crystal & space group & theory & result \\
\hline
Rb2LiUCl6 & Fm-3m, #225 & r2SCAN+U & electron density-of-states effective mass 3.7 m0; NC (300 K) 1.8e+20 per cm³; separation between the lowest conduction band and the next one of the same spin 0.00 eV; energy separation to the opposite-spin conduction band minimum 0.05 eV; density of states effective mass of holes 20 m0; valence-band effective DOS at room temperature 2.2e+21 per cm³ \\
ScOs2 & P63/mmc, #194 & DFT (r2SCAN) & shear modulus 66.4 GPa; modulus of elasticity 183 GPa; Poisson's coefficient ν 0.38; mass per unit volume 14.3 g/cc; bulk modulus 252 GPa; universal anisotropy 0.00 \\